Calculated properties

OH-terminated α-cristobalite SiO$_2$(101), 4.9 single SiOH/nm², reaction O-Co(MeCp)* + H2O → O-Co(OH)* + MeCpH (co-reactant's ligand exchange; following O-H* + Co(MeCp)2 → O-Co(MeCp)* + MeCpH; the grafted Co is bonded to one O and one OH of the surface), A = 1.63 nm² per surface cell / RPBE//r2SCAN+rVV10 (remark: r2SCAN+rVV10 missed its lab check on barriers; a higher saddle may lie on the way; a spin crossing wasn't calculated; the reference surface relaxed to a lower form) / activation barrier (from the adsorbed state) 1.37 eV / transition-state energy (relative to the separated reactants) 0.69 eV / reverse barrier (from the adsorbed products) 0.68 eV / overall barrier (largest rise from any state to a later one, desorption included) 1.37 eV